Computed values

transition-state theory with Eckart tunneling on ωB97M-V//ωB97X-D3(BJ) predicts that the gas-phase reaction Hf(CH3O)3Cp + SiH(OSiH3)3 → Hf(Si(OSiH3)3)(CH3O)2Cp + CH3OH (second reactant: a molecular model of a hydride; surface modeled: silica) (remark: not checked against measurements) has a log10 of the rate constant in cm³ molecule⁻¹ s⁻¹ (100 °C, high-pressure limit) of -38.5, a log10 of the rate constant in cm³ molecule⁻¹ s⁻¹ (200 °C, high-pressure limit) of -33.9, a log10 of the rate constant in cm³ molecule⁻¹ s⁻¹ (300 °C, high-pressure limit) of -30.9 and a log10 of the rate constant in cm³ molecule⁻¹ s⁻¹ (400 °C, high-pressure limit) of -28.7.
scalar-relativistic LDA gives a free pair of neutral selenium and antimony atoms (most stable electronic state found, E = 0 for the dissociated atoms) (remark: not checked against measurements) an interaction energy (2.2 Å apart) of -4.264 eV.
r2SCAN+rVV10 gives a short-circuited thin-film capacitor of (001)-oriented P4mm PbTiO3 contacted by the SrO planes of two SrVO3(001) electrodes (17 cation planes thick, ending in TiO2, cubic perovskite SrVO3 strained to fit the film, abrupt single-domain model, planes counted from the interface that the polarization points away from) (remark: not checked against measurements) an out-of-plane polar cation-anion offset in cation plane 13 of 0.23 Å, an out-of-plane polar cation-anion offset in cation plane 14 of 0.28 Å, an out-of-plane polar cation-anion offset in cation plane 15 of 0.20 Å, an out-of-plane polar cation-anion offset in cation plane 16 of 0.22 Å and an out-of-plane polar cation-anion offset in cation plane 17 of 0.12 Å.
r2SCAN+rVV10//rev-vdW-DF2 predicts that cleavage of chlorine from surface-bound AlClF2, with AlF2 and Cl both staying adsorbed, on Al3Ta(110) terminated by aluminum (remark: this method puts whole depositions too far uphill) has a reaction energy (each species adsorbed separately) of 0.82 eV.
r2SCAN+rVV10 gives a surface Hf atom (bonded to 6 O, and to O of the adsorbate; 1.3 Å below the adsorbate-free surface's top heavy atom) beside intact adsorbed H2O on HfO2(-111) (monoclinic, clean surface) (adsorbed at an areal density of 0.76/nm²) (remark: at best metastable, as a reacted form is lower) a shortest bond length Hf-O of 2.08 Å, a longest bond length Hf-O of 2.20 Å and a bond length Hf-O (to the adsorbate) of 2.22 Å.
PBE0-D3(BJ)/SMD//B3LYP-D4 predicts that the aqueous oxidation of the Si-Ge bond of SiH2(GeH3)-GeH3 (a cluster model of SiGe) by H2O2 (3 further explicit waters, etchant at 1 mol/L, multistep oxidation) (remark: this method missed its lab check) has a Gibbs energy of the reactant complex relative to the separated reactants (25 °C) of 29.3 kJ/mol, a Gibbs energy of the intermediate relative to the separated reactants (adduct, 25 °C) of 99.6 kJ/mol, a Gibbs energy of the second transition state relative to the separated reactants (Ge-O forms, Si-Ge breaks, O-O breaks and H transfer, 25 °C) of 115.1 kJ/mol and a Gibbs energy of the product complex relative to the separated reactants (25 °C) of -374.8 kJ/mol.
rev-vdW-DF2 gives the reaction Ru(EtCp)(dmpd)(g) + 2 CH3OH(g) → Ru(s) + 7 C2H4(g) + 2 CO(g) (dmpd: 2,4-dimethylpentadienyl) (remark: this method missed its lab check, putting depositions too far uphill) an electronic reaction energy of 5.51 eV, a reaction free energy with each gas at 1 bar (200 °C) of 0.19 eV, a reaction free energy with each gas at 1 bar (300 °C) of -0.80 eV and a reaction free energy with each gas at 1 bar (400 °C) of -1.77 eV.
r2SCAN+rVV10//rev-vdW-DF2 gives MoO(C6H6)* → Mo(C6H6)* + O* on Mo(321) (remark: the same calculation in rev-vdW-DF2 missed its lab check; only an estimate, as no saddle converged) an activation barrier from the adsorbed reactant of 0.79 eV.
hybrid DFT (HSE06) predicts that a silicon vacancy in β-Si3N4 (charge 0, spin 1, about Cs symmetry, nucleus: N with 2 Si at 1.70 to 1.71 Å, with the most spin, mean of 2 alike) has a net p spin on the atom (in its PAW sphere) of 0.514 electrons.
LAK gives YNiSi (Pnma) (geometry optimized at the r²SCAN level, axis convention b < a < c) a mean Fermi velocity of 4.00 ×10⁵ m/s.
r2SCAN ΔSCF on r2SCAN+rVV10 geometries predicts that an F atom (bonded to Mo; F-Mo 1.83 Å; one of 2 alike) of intact adsorbed MoF6 on Co(0001) (clean surface) (adsorbed at an areal density of 1.19/nm²) (remark: its lab check passed, but had no case like this; at best metastable, as a reacted form is lower; a charge-transfer final state, so the main line may lie higher) has a core-level F 1s binding energy (from the Fermi level, calibrated to one measured line) of 683.48 eV.
LC-ωPBE-D3(BJ)/SMD//B3LYP-D4 with no outer waters predicts that the aqueous conversion of [In(HO2)3(H2O)3] (octahedral, singlet, ligand bound by 3 O, protonated at O ×3) to [In(HO2)3(H2O)4] (pentagonal bipyramidal, singlet, ligand bound by 3 O, protonated at O ×3) (balanced by liquid water; ligand, in any protonation state: peroxide) (remark: not checked against measurements) has a standard Gibbs energy change at 25 °C of 30.5 kJ/mol.
LC-ωPBE-D3(BJ)/SMD//B3LYP-D4 predicts that the aqueous cleavage of the B-O bond of [B(OH)2F-OSiH3]⁻ (a cluster model of borosilicate glass) by water (helped by H3PO4) (reactants plus 3 explicit H2O, etchant conc. 1 M, dissociative mechanism) (remark: this method missed its lab check) has a Gibbs energy barrier at 25 °C (largest rise from the reactants or any minimum reached first) of 34.1 kJ/mol and a log10 of the Eyring rate per bond in s⁻¹ (25 °C, 1 mol/L of etchant) of 6.8.
scalar-relativistic r2SCAN gives a free pair of neutral helium and platinum atoms (helium projectile, platinum target at rest, energies in the laboratory system, classical scattering by the repulsive branch of the lowest state identified) (remark: not checked against measurements) a nuclear stopping cross section (at 102 eV) of 6.68 eV Å², a nuclear stopping cross section (at 306 eV) of 10.9 eV Å², a nuclear stopping cross section (at 1021 eV) of 16.1 eV Å² and a nuclear stopping cross section (at 3062 eV) of 19.5 eV Å².
RPBE//rev-vdW-DF2 gives the reaction CH2CHCCH2* → CH2CHCCH* + H* on Rh(211) (remark: not checked against measurements) a reaction energy (each species adsorbed separately) of -0.44 eV.
DFT-PBEsol gives polar Pca2₁ orthorhombic Hf0.5Zr0.5O2 (epitaxial constraint: polar phase (001), biaxial strain +1%, orientation of lowest energy for this phase, 1 SQS, Hf16Zr16O64) (remark: not checked against measurements) an energy relative to the polar Pca21 film of -4.2 meV per formula unit.